Simulation summary

We ran r2SCAN+D3(BJ) on dimorphite (As4S3) (-1% biaxial strain in the (001) plane) and found that its m_e* is 1.00 m_e. When monoclinic GeO4Sn2Zn [Pm] is calculated with r2SCAN+rVV10, the m_e* is 0.35 m_e. We ran r2SCAN on Li4Ta3NbO12 [Im-3m] (remark: doubtful) and found that its m_e* is 0.43 m_e. We ran AM05 on monoclinic FeSbTe [P21/c] (remark: doubtful) and found that its m_e* is 1.89 m_e. We ran WC on a two-dimensional crystal of I2Mg and found that its m_e* is 0.39 m_e. We ran r2SCAN on LaMnSbO6 [P312] (at 3 GPa) and found that its m_e* is 1.34 m_e. When C8H6I4 [P-1] (at 3 GPa) is calculated with TASK, the m_e* is 2.17 m_e. When wolframite-type GaTaO4 [P2/c] (+2% biaxial strain in the (010) plane, other dimensions held) is calculated with PBEsol, the m_e* is 0.92 m_e. When palmierite-type Ba3Nb2O8 [R-3m] (+1% biaxial strain in the (0001) plane) is calculated with revTPSS, the m_e* is 0.43 m_e. We ran r2SCAN on zinc-blende BeS [F-43m] and found that its m_e* is 0.36 m_e. When tetragonal C2In4SSe [I-4] is calculated with HSE06, the m_e* is 0.10 m_e. When orthorhombic Ag4Al2GaInS8 [Amm2] is calculated with r2SCAN, the m_e* is 0.22 m_e. When K3Tl3H4F2 [C2] is calculated with HSE12s (remark: doubtful: the gap is so narrow that the bands may be inverted), the m_e* is 0.58 m_e. When monoclinic C6HF5O [Cc] (-1% uniaxial strain along [100]) is calculated with r2SCAN+D3(BJ)-ATM, the m_e* is 0.65 m_e. When C23H6F10O2S2 [P-1] (at 1 GPa) is calculated with r2SCAN+D3(BJ) (remark: doubtful: the cell isn't fully relaxed), the m_e* is 5.72 m_e. When monoclinic Fe2N3NaSr2 [C2/c] (-1.5% uniaxial strain along [100]) is calculated with PBEsol (remark: doubtful: the gap is so narrow that the bands may be inverted), the m_e* is 2.53 m_e. When a two-dimensional crystal of InSiTe3 (-1.5% biaxial strain in its plane) is calculated with HSEsol, the m_e* is 0.33 m_e. When tetragonal Cl5MoORb2 [I4mm] (+2% biaxial strain in the (110) plane, other dimensions held) is calculated with PBEsol (remark: doubtful), the m_e* is 1.78 m_e. We ran optB88-vdW on rhombohedral C4Cl3CoGeO4 [R3] and found that its m_e* is 3.22 m_e. When monoclinic Br2GeH2 [C2/m] (on the lattice of GeH2Cl2) is calculated with MS0, the m_e* is 0.42 m_e. We ran TASK on HP1-S2Si [P21/c] (+2.4% shear strain between [010] and [100]) and found that its m_e* is 0.75 m_e. We ran PBEsol on zircon-type LaO4V and found that its m_e* is 1.18 m_e. We ran HSE06 on Li2BaSiO4 [I-42m] (-2% biaxial strain in the (100) plane) and found that its m_e* is 0.56 m_e. We ran r2SCAN+D3(BJ) on triclinic C18H12F4 [P-1] (+2% uniaxial strain along [010], other dimensions held) (remark: doubtful) and found that its m_e* is 1.19 m_e.